Calculated properties

r2SCAN + spin-orbit coupling run on La₂N₂Se in C2/c, mobile electrons (remark: The undoped crystal's own electrons and holes change the coefficient by 10 μV/K or more up to 10¹⁹ per cm³ at 900 K, and the second set's often at heavier doping and lower temperature too. Those values hang on the gap, and on giving electrons and holes the same relaxation time. r2SCAN usually makes a gap too narrow. HSE06 gives these bands a gap of 1.28 eV) finished: Seebeck coefficient at 900 K (doping 1e+18 per cm³) = -149 μV/K, Seebeck coefficient at 900 K (doping 1e+19 per cm³) = -502 μV/K, Seebeck coefficient at 900 K (doping 1e+20 per cm³) = -341 μV/K, Seebeck coefficient at 900 K (doping 1e+21 per cm³) = -168 μV/K
HSE06 + spin-orbit coupling run on RbZn2(BO3)Cl2 in R32, holes finished: Seebeck coefficient at 900 K (doping 1e+18 per cm³) = 761 μV/K, Seebeck coefficient at 900 K (doping 1e+19 per cm³) = 563 μV/K, Seebeck coefficient at 900 K (doping 1e+20 per cm³) = 364 μV/K, Seebeck coefficient at 900 K (doping 1e+21 per cm³) = 165 μV/K
r2SCAN + spin-orbit coupling run on Ba(PF₆)₂ in P4̄m2, mobile electrons finished: Seebeck coefficient at 900 K (doping 1e+18 per cm³) = -581 μV/K, Seebeck coefficient at 900 K (doping 1e+19 per cm³) = -384 μV/K, Seebeck coefficient at 900 K (doping 1e+20 per cm³) = -195 μV/K, Seebeck coefficient at 900 K (doping 1e+21 per cm³) = -56 μV/K
HSE06 + spin-orbit coupling run on SiSeS in Ima2, mobile electrons finished: Seebeck coefficient at 900 K (doping 1e+18 per cm³) = -641 μV/K, Seebeck coefficient at 900 K (doping 1e+19 per cm³) = -443 μV/K, Seebeck coefficient at 900 K (doping 1e+20 per cm³) = -250 μV/K, Seebeck coefficient at 900 K (doping 1e+21 per cm³) = -97 μV/K